Calculated properties

GaMg4Rh5 (space group P4/mmm, #123) was studied in r²SCAN, where its interband imaginary permittivity ε″ at 3 eV equals 9.2 and its interband imaginary permittivity ε″ at 5 eV equals 6.0.